First-principles data

## O12SeY6 [R-3], Cl_O, site 18f at 0.04 0.18 0.89
r2SCAN with HSE06 band edges results
0–0 transition energy for electron capture starting from charge state 0: 1.96 eV
reorganisation energy λ for electron capture by a centre of charge 0: 1.43 eV
mean phonon energy Eph for capture of an electron by the 0 charge state: 53 meV
lower bound on the Huang–Rhys factor S for electron capture in charge state 0: 26.8
classical barrier for electron capture by multiphonon emission at a center of charge 0: 0.05 eV

## wurtzite ZnS [P63mc], S on Zn's site
r2SCAN with HSE06 band edges results
ZPL for capture of a valence-band hole (initial charge state -1): 1.95 eV
lattice relaxation energy for hole capture by the -1 charge state: 0.82 eV
average vibrational quantum for hole capture by a center of charge -1: 20 meV
lower-bound Huang-Rhys factor for capture of a hole by the defect with charge -1: 40.2
classical energy barrier for hole capture by multiphonon emission at charge -1: 0.39 eV
peak emission energy Eem for hole capture at charge -1 (if radiative): 1.13 eV

## As4Ca3Ge2 [P21/c], V_Ge, site 4e at 0.21 0.63 0.03
r2SCAN with HSE06 band edges results
remark: further charges may be stable
0–0 transition energy for electron capture starting from charge state -2: 0.74 eV
reorganisation energy λ for electron capture by a centre of charge -2: 0.22 eV
mean phonon energy Eph for capture of an electron by the -2 charge state: 22 meV
lower bound on the Huang–Rhys factor S for electron capture in charge state -2: 9.7
classical barrier for electron capture by multiphonon emission at a center of charge -2: 0.32 eV
PL peak position for radiative electron capture by the -2 charge state: 0.52 eV

## β-gallium(II) sulfide, P_S
r2SCAN+rVV10 with HSE06 band edges results
0–0 transition energy for electron capture starting from charge state 0: 1.77 eV
reorganisation energy λ for electron capture by a centre of charge 0: 0.29 eV
mean phonon energy Eph for capture of an electron by the 0 charge state: 25 meV
lower bound on the Huang–Rhys factor S for electron capture in charge state 0: 11.2
classical barrier for electron capture by multiphonon emission at a center of charge 0: 1.93 eV
PL peak position for radiative electron capture by the 0 charge state: 1.48 eV